Simulation summary

When rhombohedral calcium chromium chloride (CaCrCl6) (R-3, No. 148) is calculated with DFT (PBEsol), the elastic stiffness constant C13 is 18.70 GPa, the elastic stiffness constant C33 is 45.59 GPa, the elastic stiffness constant C44 is 18.75 GPa, the maximum site-projected spin moment is 2.073 Bohr magnetons, the VRH Poisson's ratio is 0.286 and the longitudinal wave velocity of the polycrystalline aggregate is 3.909 km s⁻¹. We ran SG4 on triclinic C22H18O2 (P-1, No. 2) and found that its calculated band gap is 2.0 eV.